Computed values

PBEsol predicts that dhcp FeH (P63/mmc) has a net moment of 0.93 μB per atom. In experiments on FeH (ε' (double hcp), P63/mmc), the saturation moment per atom is 1.1 μB (0 K, approximate, x about 1).
HSE06 predicts that Ta$_{4}$WCrZr$_{2}$C$_{8}$ (No. 2) has a net moment of 0.14 μB per atom.
LDA gives IrRuCa$_{2}$O$_{6}$ (No. 12) a net moment of 0.04 μB per atom.
PBEsol gives the (110) surface of CoAsO4 (Imma) (4.0 Å film) a net moment of 0.33 μB per atom.
PBEsol predicts that the (100) surface of MgMnCu2S4 (I-42m) (13.3 Å film) has a net moment of 0.47 μB per atom.
HSE12 gives Fe$_{2}$BaSi$_{2}$ (1 0 0) (No. 139) (film 8.1 angstroms in thickness) a net moment of 1.00 μB per atom.
HSE06 predicts that NiFe$_{3}$Mn$_{4}$Ge$_{4}$ (No. 44) has a net moment of 1.75 μB per atom.
MS-B86bl gives a (100) slab of CrNa$_{3}$O$_{4}$ (around 10 Å in thickness, indices relative to the ordered structure's axes) a net moment of 0.12 μB per atom.
r2SCAN predicts that Fe$_{4}$MnV$_{5}$ (1 1 0) (No. 123) (film 4.0 angstroms in thickness) (remark: doubtful) has a net moment of 0.07 μB per atom.
r2SCAN predicts that Cr$_{2}$Tl$_{4}$F$_{2}$ICl$_{5}$ (No. 12) has a net moment of 0.57 μB per atom.
HSEsol predicts that the (11-20) surface of Ru2Co (P-6m2) (6.6 Å film) has a net moment of 1.29 μB per atom.
PBEsol+SOC predicts that the (11-20) surface of PtNiF2 (R-3m) (7.0 Å film) (remark: doubtful: a missing or small moment may come from starting with too little spin, or none) has a net moment of 0.49 μB per atom.
HSE06 predicts that OsPuB$_{4}$ (0 1 0) (No. 65) (film 14.1 angstroms in thickness) (remark: not the ground state) has a net moment of 0.76 μB per atom.
HSE06 predicts that a (11-20) film of PtPdNi2 (about 8 Å thick, with Fe for the outermost Pd) has a net moment of 0.92 μB per atom.
TM predicts that orthorhombic YFO has a net moment of 0.20 μB per atom.
HSE06 predicts that ZnMn$_{2}$C (11$\bar{2}$0) (No. 160) (film 7.0 angstroms in thickness) has a net moment of 1.48 μB per atom.
r2SCAN+rVV10 gives Ni$_{2}$Mn$_{3}$ (0 0 1) (No. 123) (film 7.6 angstroms in thickness) a net moment of 2.59 μB per atom.
PBEsol+SOC gives Ni$_{5}$O$_{8}$ (1 0 0) (No. 12) (film 4.5 angstroms in thickness) (remark: not the ground state) a net moment of 0.31 μB per atom.
r2SCAN gives the (010) surface of FeGaGe (Fddd) (8.5 Å film) a net moment of 0.71 μB per atom.
HSE12s predicts that CoZrC (No. 189) has a net moment of 0.54 μB per atom.
rVV10+SOC gives Hf8FeCoZn2 (I4/mmm) a net moment of 0.09 μB per atom.
PBEsol gives CoMn (Pm-3m) a net moment of 2.00 μB per atom.
PBEsol predicts that the (101) surface of Co2Pt3Cu (P4/mmm) (5.2 Å film) has a net moment of 0.83 μB per atom.
r2SCAN+rVV10 predicts that PtRuBaO$_{6}$ (11$\bar{2}$0) (No. 149) (film 7.9 angstroms in thickness) has a net moment of 0.22 μB per atom.
SCAN+rVV10 gives CrAsTe (1 0 0) (No. 29) (film 6.3 angstroms in thickness) a net moment of 1.00 μB per atom.
PBEsol gives FeYbGe (0 1 0) (No. 12) (film 6.1 angstroms in thickness) a net moment of 0.55 μB per atom.
PBEsol gives the (100) surface of U2Ni2In (P4/mbm) (7.4 Å film) a net moment of 0.69 μB per atom.
HSE06 predicts that the As2 Mn1 Y6 (10-10) surface (P-62m) (13.5 Å thick) has a net moment of 0.08 μB per atom.
PBEsol predicts that Ni$_{2}$PtCo (1 0 0) (No. 139) (film 9.0 angstroms in thickness) has a net moment of 0.92 μB per atom.
LDA gives CoFe$_{3}$Mn (1 0 0) (No. 44) (film 6.0 angstroms in thickness) (remark: doubtful) a net moment of 1.20 μB per atom.
vdW-DF2 gives Sc2CoIn (P4/mmm) a net moment of 0.16 μB per atom.
LDA gives PtIrBaS$_{2}$O$_{4}$ (No. 5) a net moment of 0.15 μB per atom.